Task: estimate the B3LYP-D4/C-PCM result for the first intermediate in the aqueous cleavage of the Si-Si bond of SiH2F-SiH3 (a cluster model of silicon) by HF2⁻ with NH4⁺ (3 further explicit waters, etchant at 1 mol/L, its parts already together, associative path; at this point: adduct).
Answer: Si–Si_LG distance (LG: leaving group) 2.349 angstrom

Q: What does B3LYP-D4/C-PCM give for the first transition state in the aqueous oxidation of the Si-Si bond of SiH$_2$(SiH$_3$)-SiH$_3$ (a cluster model of silicon) by HO$_2$⁻ (6 further explicit waters, etchant at 1 mol/L, multistep oxidation; at this point: Si-O forms)?
A: The Si–Si_LG distance (LG: leaving group) is 2.344 angstrom and the magnitude of the imaginary wavenumber is 74 cm⁻¹.